Calculated properties

We ran hybrid DFT (HSE06) on C16H10AgClN2O4 (Pc) and found that its calculated bandgap energy is 2.87 eV.

When LaAg3Ti4O12 (Im-3) is calculated with hybrid DFT (HSE06), the calculated bandgap energy is 0.00 eV.

We ran hybrid DFT (HSE06) on KAg3Mn(CN)6 (P312) and found that its calculated bandgap energy is 3.24 eV.

When Tl3U2NpSe6 (C2/m) is calculated with hybrid DFT (HSE06), the calculated bandgap energy is 1.01 eV.

We ran hybrid DFT (HSE06) on Rb2SrCaAs2 (P-4m2) and found that its calculated bandgap energy is 1.78 eV.

When CuAuSb2 (Amm2) is calculated with DFT (r2SCAN), the calculated bandgap energy is 0.00 eV.

We ran hybrid DFT (HSE06) on BaLaAgCl6 (P-31c) and found that its calculated bandgap energy is 5.29 eV.

We ran DFT (r2SCAN) on ThPtH (P21/m) and found that its calculated bandgap energy is 0.00 eV.

When SrCu7F12 (Im-3) is calculated with DFT (r2SCAN), the calculated bandgap energy is 0.00 eV.

When KAgO2 (Pmmm) is calculated with hybrid DFT (HSE06), the calculated bandgap energy is 2.26 eV.

We ran hybrid DFT (HSE06) on BeInPO4 (Pna21) and found that its calculated bandgap energy is 3.21 eV.

We ran hybrid DFT (HSE06) on Ca4ZnCoSi4O14 (P-4) and found that its calculated bandgap energy is 4.42 eV.

When K4OsO5 (C2) is calculated with DFT (r2SCAN), the calculated bandgap energy is 1.32 eV.

We ran r2SCAN+rVV10 on C6H4BF3N2Se (P-1) and found that its calculated bandgap energy is 2.05 eV.

When Cs2K(CO3)2 (C2/m) is calculated with DFT (r2SCAN), the calculated bandgap energy is 0.00 eV.

When Li2AgVCl6 (R3) is calculated with hybrid DFT (HSE06), the calculated bandgap energy is 2.64 eV.

We ran hybrid DFT (HSE06) on C9H18N4O2 (P-1) and found that its calculated bandgap energy is 5.51 eV.

We ran hybrid DFT (HSE06) on PaTiI6 (P-31m) and found that its calculated bandgap energy is 1.99 eV.

When Mn4RhS8 (C2/m) is calculated with DFT (r2SCAN), the calculated bandgap energy is 0.00 eV.

We ran hybrid DFT (HSE06) on Ge64O (P-43m) and found that its calculated bandgap energy is 0.00 eV.

We ran hybrid DFT (HSE06) on Sc2OCl2 (C2/m) and found that its calculated bandgap energy is 0.59 eV.

We ran hybrid DFT (HSE06) on Ag(BF4)F (C2/c) and found that its calculated bandgap energy is 2.97 eV.

When C11H15NO4 (P21) is calculated with hybrid DFT (HSE06), the calculated bandgap energy is 4.47 eV.

We ran DFT (r2SCAN) on GaMo4Se8 (Imm2) and found that its calculated bandgap energy is 0.29 eV.